[PBEsol] Al2 Fe1 La3 O9 (P4/mmm), -3% biaxial strain in the (001) plane, other dimensions held: average nearest-neighbour interatomic distance = 1.992 Å, shortest La–X distance (X in the first shell) = 2.588 Å, maximum distance from La to its first-shell neighbors = 2.645 Å
[PBE+D3(BJ)] Mo1 S2 Se2 Ti1 (P3m1), on the lattice of WMoS2Se2: average nearest-neighbour interatomic distance = 2.450 Å, mean distance d_avg of the 6 nearest atoms from the Ti site = 2.486 Å
[PBE] TaTiSi4 (F222), on the lattice of ZrTiSi4: average nearest-neighbour interatomic distance = 2.607 Å, mean distance d_avg of the 10 nearest atoms from the Ta site = 2.773 Å
[PBE] N2 Nb3 (R3̄m), +3% biaxial strain in the (0001) plane, other dimensions held: average nearest-neighbour interatomic distance = 2.211 Å, shortest Nb–X distance (X in the first shell) = 2.199 Å, maximum distance from Nb to its first-shell neighbors = 2.260 Å
[LDA] zirconium monosilicide (Cmmm), on the lattice of TiSi: average nearest-neighbour interatomic distance = 2.604 Å, mean distance d_avg of the 12 nearest atoms from the Zr site = 2.698 Å
[PBEsol] Mg4Ni3 (C2/m), -4.5% biaxial strain in the (001) plane, other dimensions held: average nearest-neighbour interatomic distance = 2.421 Å, shortest Ni–X distance (X in the first shell) = 2.305 Å, maximum distance from Ni to its first-shell neighbors = 2.641 Å
[PBEsol] LiTaO3 (Cmcm), -3% biaxial strain in the (100) plane, other dimensions held: average nearest-neighbour interatomic distance = 1.870 Å, shortest Li–X distance (X in the first shell) = 1.858 Å, maximum distance from Li to its first-shell neighbors = 2.028 Å
[r2SCAN] Al1 As1 Rh4 Zr2 (R3̄m), on the lattice of Zr2Rh4AlSb: average nearest-neighbour interatomic distance = 2.662 Å, mean distance d_avg of the 14 nearest atoms from the As site = 3.029 Å
[PBEsol] Ge1 Pb5 Sn2 (P3m1), +1.5% uniaxial strain along [0001], other dimensions held: average nearest-neighbour interatomic distance = 2.861 Å, shortest Ge–X distance (X in the first shell) = 2.763 Å, maximum distance from Ge to its first-shell neighbors = 2.832 Å
[PBE] La1 O2 Se1 Ti1 (P4/mmm), on the lattice of LaTiO2S: average nearest-neighbour interatomic distance = 2.246 Å, mean distance d_avg of the 2 nearest atoms from the Se site = 2.395 Å
[r2SCAN] Al1 As1 B1 Sb1 (R3m), +1.5% biaxial strain in the (0001) plane, other dimensions held: average nearest-neighbour interatomic distance = 2.347 Å, shortest B–X distance (X in the first shell) = 2.286 Å, maximum distance from B to its first-shell neighbors = 2.354 Å
[PBE] Co2 Ir1 Ta1 (P4/mmm), +3.38% shear strain between [110] and [001]: average nearest-neighbour interatomic distance = 2.612 Å, shortest Ta–X distance (X in the first shell) = 2.612 Å, maximum distance from Ta to its first-shell neighbors = 2.675 Å
[PBE] MnSe (Fm-3m), on the lattice of MnS: average nearest-neighbour interatomic distance = 2.554 Å, mean distance d_avg of the 6 nearest atoms from the Se site = 2.554 Å
[PBEsol] ordered RuGe₀.₂₅Si₀.₇₅ (R3), +3.6% biaxial strain in the (11-20) plane, other dimensions held: average nearest-neighbour interatomic distance = 2.412 Å, shortest Si–X distance (X in the first shell) = 2.394 Å, maximum distance from Si to its first-shell neighbors = 3.087 Å
[PBE] As1 Sb1 Se1 Te2, two-dimensional crystal: average nearest-neighbour interatomic distance = 2.877 Å, geometric thickness (center to center of the outermost atoms) = 7.068 Å, a-axis lattice constant = 4.103 Å, mean distance d_avg of the 6 nearest atoms from the As site = 2.855 Å
[PBEsol] S1 Se1 W1, two-dimensional crystal, +0.5% biaxial strain in its plane: average nearest-neighbour interatomic distance = 2.441 Å, geometric thickness (center to center of the outermost atoms) = 3.371 Å, shortest W–X distance (X in the first shell) = 2.397 Å, maximum distance from W to its first-shell neighbors = 2.531 Å
[r2SCAN+rVV10] C3 Pb1 Si3 Sn1 (P3m1), +1.6% biaxial strain in the (0001) plane, other dimensions held: average nearest-neighbour interatomic distance = 2.063 Å, shortest C–X distance (X in the first shell) = 1.904 Å, maximum distance from C to its first-shell neighbors = 1.924 Å
[PBE] Cd3 O14 Pb3 Sb2 W1 (P321), on the lattice of Pb3Zn3Sb2WO14: average nearest-neighbour interatomic distance = 1.990 Å, mean distance d_avg of the 4 nearest atoms from the Cd site = 2.153 Å
[r2SCAN] HfO2, sheet: average nearest-neighbour interatomic distance = 2.100 Å, geometric thickness (center to center of the outermost atoms) = 1.925 Å, a-axis lattice constant = 3.233 Å, mean distance d_avg of the 3 nearest atoms from the O site = 2.100 Å
[PBEsol] ordered Hf₀.₅Zr₀.₅GeO₄ (Amm2), on the lattice of HfZrTi2O8: average nearest-neighbour interatomic distance = 1.963 Å, mean distance d_avg of the 4 nearest atoms from the Ge site = 1.940 Å
[PBEsol] Br3 Cs1 Ti1 (P6₃/mmc), +3% biaxial strain in the (0001) plane, other dimensions held: average nearest-neighbour interatomic distance = 2.868 Å, shortest Br–X distance (X in the first shell) = 2.643 Å, maximum distance from Br to its first-shell neighbors = 2.643 Å
[PBE] BiSbSeTe2, sheet, on the lattice of InSbSeTe2: average nearest-neighbour interatomic distance = 3.021 Å, geometric thickness (center to center of the outermost atoms) = 7.278 Å, mean distance d_avg of the 6 nearest atoms from the Bi site = 3.073 Å
[PBE] As1 Cl1 Hg2 (P3m1), on the lattice of Cd2AsCl: average nearest-neighbour interatomic distance = 2.650 Å, Hg-site bond distance averaged over the first neighbor shell = 2.714 Å
[PBEsol] NbSe2, sheet: average nearest-neighbour interatomic distance = 2.586 Å, geometric thickness (center to center of the outermost atoms) = 3.342 Å, a-axis lattice constant = 3.418 Å, mean distance d_avg of the 6 nearest atoms from the Nb site = 2.586 Å